Calculated properties

Formula; Symmetry; Case; Method; Surface energy [J/m2]
PtSi2; Pnnm, #58; (110) slab, 12.3 Å film; GGA-PBEsol; 1.4